* Na3ThBr7 (Cm, no. 8): r2SCAN+rVV10 shifted to the HSE06 gap direct absorption edge (α = 1 μm⁻¹) 4.99 eV, calculated absorption onset relative to the band gap 0.08 eV, direct absorption edge (α = 10 μm⁻¹) 5.11 eV, direct-transition absorption coefficient α(589 nm) 0.00 per μm, η_max of an ideal 0.5 μm thick solar cell (direct transitions only) 0.0 %
* Ba2YCu2InO7 (P4/mmm, no. 123): r2SCAN shifted to the HSE06 gap direct absorption edge (α = 1 μm⁻¹) 3.18 eV, calculated absorption onset relative to the band gap 0.50 eV, direct absorption edge (α = 10 μm⁻¹) 3.21 eV, direct-transition absorption coefficient α(589 nm) 0.00 per μm, η_max of an ideal 0.5 μm thick solar cell (direct transitions only) 2.5 %
* yttrium dititanate (Cmc21, no. 36): r2SCAN shifted to the HSE06 gap direct absorption edge (α = 1 μm⁻¹) 5.05 eV, calculated absorption onset relative to the band gap 0.08 eV, direct absorption edge (α = 10 μm⁻¹) 5.48 eV, direct-transition absorption coefficient α(589 nm) 0.00 per μm, η_max of an ideal 0.5 μm thick solar cell (direct transitions only) 0.0 %
* C4H10Cl4HfSe2 (P21, no. 4): r2SCAN+rVV10 shifted to the HSE06 gap direct absorption edge (α = 1 μm⁻¹) 4.57 eV, calculated absorption onset relative to the band gap 0.01 eV, direct absorption edge (α = 10 μm⁻¹) 4.73 eV, direct-transition absorption coefficient α(589 nm) 0.00 per μm, η_max of an ideal 0.5 μm thick solar cell (direct transitions only) 0.0 %